DFT results

crystal & space group & functional & result \\
\hline
Cs₂PaBr₂Cl₄ & C2/m & r2SCAN+rVV10 & field gradient Vzz (Cs) 1.30 ×10²¹ V/m²; field gradient's asymmetry (Cs) 0.43; quadrupole coupling size (Cs) 0.108 MHz; highest NQR line (Cs) 0.023 MHz; field gradient Vzz (Br) 7.13 ×10²¹ V/m²; field gradient's asymmetry (Br) 0.47 \\
Sr2Cu6As3 & P-62m & DFT (r2SCAN) & field gradient Vzz (Sr) -0.35 ×10²¹ V/m²; field gradient's asymmetry (Sr) 0.00; quadrupole coupling size (Sr) 2.57 MHz; highest NQR line (Sr) 0.428 MHz; field gradient Vzz (As) 5.55 ×10²¹ V/m²; field gradient's asymmetry (As) 0.20 \\
CrMnZn₂ & Pm & DFT (r2SCAN) & field gradient Vzz (Cr) -0.66 ×10²¹ V/m²; field gradient's asymmetry (Cr) 0.51; quadrupole coupling size (Cr) 2.41 MHz; highest NQR line (Cr) 1.25 MHz; field gradient Vzz (Mn) -1.73 ×10²¹ V/m²; field gradient's asymmetry (Mn) 0.29 \\
RbY2AgS4 & Cmcm & r2SCAN+rVV10 & field gradient Vzz (Y) 2.00 ×10²¹ V/m²; field gradient's asymmetry (Y) 0.05 \\
CsMgGaF₆ & Imma & DFT (r2SCAN) & field gradient Vzz (Cs) 0.78 ×10²¹ V/m²; field gradient's asymmetry (Cs) 0.89; quadrupole coupling size (Cs) 0.065 MHz; highest NQR line (Cs) 0.013 MHz; field gradient Vzz (Mg) -1.39 ×10²¹ V/m²; field gradient's asymmetry (Mg) 0.03 \\
Bi₂ZnNiO₆ & P2₁/c & r2SCAN+U & field gradient Vzz (Bi) -17.2 ×10²¹ V/m²; field gradient's asymmetry (Bi) 0.47; quadrupole coupling size (Bi) 175 MHz; highest NQR line (Bi) 28.7 MHz; field gradient Vzz (Zn) 3.26 ×10²¹ V/m²; field gradient's asymmetry (Zn) 0.46 \\
Ca6RhBi2 & P-62m & r2SCAN+rVV10 & field gradient Vzz (Rh) 3.67 ×10²¹ V/m²; field gradient's asymmetry (Rh) 0.00; field gradient Vzz (Bi) -4.41 ×10²¹ V/m²; field gradient's asymmetry (Bi) 0.00; quadrupole coupling size (Bi) 45.0 MHz; highest NQR line (Bi) 7.50 MHz \\
BaIrAgGa2 & P4/mmm & DFT (r2SCAN) & field gradient Vzz (Ba) 2.62 ×10²¹ V/m²; field gradient's asymmetry (Ba) 0.00; quadrupole coupling size (Ba) 15.0 MHz; highest NQR line (Ba) 7.48 MHz; field gradient Vzz (Ag) -26.6 ×10²¹ V/m²; field gradient's asymmetry (Ag) 0.00 \\
MnNi₂CuN & P4/mmm & DFT (r2SCAN) & field gradient Vzz (Mn) -10.5 ×10²¹ V/m²; field gradient's asymmetry (Mn) 0.00; quadrupole coupling size (Mn) 84.1 MHz; highest NQR line (Mn) 25.2 MHz; field gradient Vzz (Ni) -2.65 ×10²¹ V/m²; field gradient's asymmetry (Ni) 0.70 \\
Rb₂Zn₃S₄ & Ibam & DFT (r2SCAN) & field gradient Vzz (Rb) 1.67 ×10²¹ V/m²; field gradient's asymmetry (Rb) 0.45; quadrupole coupling size (Rb) 5.38 MHz; highest NQR line (Rb) 2.78 MHz; field gradient Vzz (S) 3.64 ×10²¹ V/m²; field gradient's asymmetry (S) 0.82 \\
ZrNiIrZn & I4̄m2 & DFT (r2SCAN) & field gradient Vzz (Zr) -0.73 ×10²¹ V/m²; field gradient's asymmetry (Zr) 0.00; quadrupole coupling size (Zr) 3.09 MHz; highest NQR line (Zr) 0.927 MHz; field gradient Vzz (Ni) -0.79 ×10²¹ V/m²; field gradient's asymmetry (Ni) 0.00 \\
K₂InNpBr₆ & P2₁/c & r2SCAN+U & field gradient Vzz (K) 0.91 ×10²¹ V/m²; field gradient's asymmetry (K) 0.97; quadrupole coupling size (K) 1.33 MHz; highest NQR line (K) 0.762 MHz; field gradient Vzz (In) -1.12 ×10²¹ V/m²; field gradient's asymmetry (In) 0.64 \\